According to r²SCAN+rVV10, the (0001) surface of GaO [P-6m2] has an ionization potential (semilocal DFT) of 7.08 eV and a semilocal EA of 5.67 eV.
According to DFT (r2SCAN), the (10-14) surface of BaSrO2 [R-3m] has an ionization potential (semilocal DFT) of 3.60 eV and a semilocal EA of 0.57 eV.
According to DFT (r2SCAN), the (100) facet of monoclinic BaBON [P2$_1$/c] (remark: about 0.6 eV less on a face of like energy) has an ionization potential (semilocal DFT) of 3.98 eV and a semilocal EA of 0.81 eV.
At the r²SCAN+rVV10 level, the (010) facet of orthorhombic RbCuTiO$_3$ [Cmcm] shows an ionization potential (semilocal DFT) of 2.44 eV and a semilocal EA of 0.93 eV.
At the r²SCAN+rVV10 level, the (100) facet of monoclinic ordered K$_{0.5}$Na$_{0.5}$BiTiO$_4$ [P2$_1$] (against: CdTe) shows an ionization potential (semilocal DFT) of 4.34 eV and a semilocal EA of 1.44 eV.
At the r²SCAN+rVV10 level, the (001) facet of tetragonal CsKLiCuTe$_2$ [P$\bar{4}$m2] shows an ionization potential (semilocal DFT) of 1.35 eV and a semilocal EA of 0.10 eV.
At the r²SCAN+rVV10 level, the (10$\bar{1}$0) facet of wurtzite aluminium arsenide (against: CdTe) shows an ionization potential (semilocal DFT) of 5.57 eV and a semilocal EA of 3.48 eV. Experimentally, AlAs (F-43m) has an ionisation energy of 6 eV and an electron affinity of 3.5 eV (approximate value).
According to r²SCAN+rVV10, the (010) facet of orthorhombic K$_4$O(SO$_4$) [Cmc2$_1$] has an ionization potential (semilocal DFT) of 1.99 eV and a semilocal EA of 0.03 eV.
According to r²SCAN+rVV10, the (001) surface of BaSiN2 [Cmce] has an ionization potential (semilocal DFT) of 3.59 eV and a semilocal EA of 0.19 eV.
According to r²SCAN+rVV10, the (01-12) surface of TlCl3 [R-3c] has an ionization potential (semilocal DFT) of 8.39 eV and a semilocal EA of 7.10 eV.
At the r²SCAN+rVV10 level, the (001) surface of V2Mo2O11 [C2] shows an ionization potential (semilocal DFT) of 8.21 eV and a semilocal EA of 6.70 eV.
According to r²SCAN+rVV10, the (001) facet of monoclinic Ti$_3$TaVO$_{11}$ [P2$_1$/m] has an ionization potential (semilocal DFT) of 9.04 eV and a semilocal EA of 7.95 eV.
According to r²SCAN+rVV10, the (0001) facet of trigonal Cs$_2$BaTe$_2$ [P$\bar{3}$m1] has an ionization potential (semilocal DFT) of 2.15 eV and a semilocal EA of -0.16 eV.
At the r²SCAN+rVV10 level, the (010) surface of TlBi5B10O24 [Pc] shows an ionization potential (semilocal DFT) of 8.27 eV and a semilocal EA of 5.74 eV.
According to r²SCAN+rVV10, the (130) facet of orthorhombic PbTiSnO$_6$ [Pca2$_1$] has an ionization potential (semilocal DFT) of 7.68 eV and a semilocal EA of 6.02 eV.
At the r²SCAN+rVV10 level, the (101) facet of orthorhombic uranyl dichloride (UO$_2$Cl$_2$) [Pnma] shows an ionization potential (semilocal DFT) of 8.14 eV and a semilocal EA of 5.99 eV.